DFT results

Task: estimate the r2SCAN meta-GGA result for PbTi2SnO6 in Amm2 (remark: doubtful: two programs disagree under PBEsol).
Answer: lattice constant c 9.251 Å

Q: What does r2SCAN meta-GGA give for CaPdAlSi2 in I-4m2 (+1.2% biaxial strain parallel to (100))?
A: The lattice constant c is 10.66 Å, the density is 4.280 g/cm³, the mean distance to the nearest neighbour is 2.578 Å, the shortest distance from Ca to its first shell of neighbours is 3.123 Å, the longest distance from Ca to its first shell of neighbours is 3.380 Å and the strain normal to the (100) plane is -0.829 %.

Experimentally, WN (hexagonal, WC type (Bh), P-6m2) has a = 2.893, c = 2.826 Å (possibly oxygen-containing). Experimentally, unstrained WN (hexagonal, P-6m2) has a density of 15940 kg/m³, or 15.94 g/cm³.
Task: estimate the r2SCAN meta-GGA result for δ-WN in P-6m2 (+2% biaxial strain parallel to (10-10)).
Answer: lattice constant c 2.952 Å, density 15.71 g/cm³, mean distance to the nearest neighbour 2.200 Å, shortest distance from W to its first shell of neighbours 2.200 Å, longest distance from W to its first shell of neighbours 2.222 Å and strain normal to the (10-10) plane -1.297 %

Task: estimate the r2SCAN meta-GGA result for CaBaTi2O6 in Amm2 (remark: doubtful: two programs disagree under PBEsol).
Answer: lattice constant c 8.511 Å

Q: What does DFT (PBEsol) give for Al2NP in P-4m2 (-1.6% uniaxial strain parallel to [100])?
A: The lattice constant c is 4.928 Å, the density is 2.797 g/cm³, the mean distance to the nearest neighbour is 2.052 Å, the shortest distance from Al to its first shell of neighbours is 1.967 Å, the longest distance from Al to its first shell of neighbours is 1.982 Å and the mean transverse strain is 0.551 %.

Q: What does r2SCAN meta-GGA give for ZnN6 in C2 (-0.8% biaxial strain parallel to (001)) (remark: doubtful: two programs disagree under PBEsol)?
A: The lattice constant c is 7.229 Å and the shortest distance from N to its first shell of neighbours is 1.133 Å.

Experiment gives unstrained Ti2AlN (H phase, P63/mmc) a = 2.989, c = 13.614 Å (298 K) and a density of 4.3 g/cm³ (from X-ray lattice parameters).
Task: estimate the r2SCAN meta-GGA result for Ti2AlN in P63/mmc (-2% uniaxial strain parallel to [1-100]).
Answer: lattice constant c 13.68 Å, density 4.397 g/cm³, mean distance to the nearest neighbour 2.247 Å, shortest distance from Ti to its first shell of neighbours 2.056 Å, longest distance from Ti to its first shell of neighbours 2.077 Å and mean transverse strain 0.408 %

Task: estimate the r2SCAN meta-GGA result for Li7TaO6 in R3 (-0.75% biaxial strain parallel to (11-20)).
Answer: lattice constant c 14.46 Å, density 4.261 g/cm³, mean distance to the nearest neighbour 1.908 Å, shortest distance from O to its first shell of neighbours 1.845 Å, longest distance from O to its first shell of neighbours 2.079 Å and strain normal to the (11-20) plane 0.597 %